ωB97M-V//r2SCAN+rVV10 gives tetrakis(dimethylamido)hafnium adsorbed on a full inhibitor layer of (3-aminopropyl)triethoxysilane (bound by APTES + H* → SiC7H18NO2* + C2H6O; 1.4 per nm²) on amorphous SiO<sub>2</sub> with 4.1×10¹⁴ OH/cm² (cell footprint 1.45 nm²) (remark: not checked against measurements; one patch of a glass that a learned potential made; the slab has a lower form) a molecular adsorption energy (negative if bound) of -0.86 eV. optB88-vdW//r2SCAN+rVV10 predicts that tricarbonyl(trimethylenemethane)ruthenium adsorbed on a full inhibitor layer of isopropanol (bound by iPrOH → C3H7O* + ½ H2; 3.8 per nm²), less one molecule per cell, on clean (0001) facet of Ru (cell footprint 1.57 nm²) (remark: not checked against measurements; the inhibitors move aside, over an unknown barrier) has a molecular adsorption energy (negative if bound) of -2.49 eV. RPBE//r2SCAN+rVV10 gives H2O adsorbed on a full inhibitor layer of bis(dimethylamino)dimethylsilane (bound by SiMe2(NMe2)2 → SiC6H17N2* + ½ H2; 2.0 per nm²) on clean (110) facet of Mo (cell footprint 1.54 nm²) (remark: r2SCAN+rVV10 missed its lab check on layers' densities and losses; includes a rearrangement of the surface) a molecular adsorption energy (negative if bound) of 0.35 eV. HSE06-D3(BJ)//r2SCAN+rVV10 gives MoO2Cl2 adsorbed on a full inhibitor layer of acetylacetone (enol) (bound by Hacac + NH2* → C5H7O2* + NH3; 3.4 per nm²) on amorphous Si<sub>3</sub>N<sub>4</sub> with surface densities of 4.3 NH<sub>2</sub> and 4.3 NH per nm² (cell footprint 1.16 nm²) (remark: not checked against measurements; one patch of a glass that a learned potential made; the slab has a lower form) a molecular adsorption energy (negative if bound) of -1.00 eV.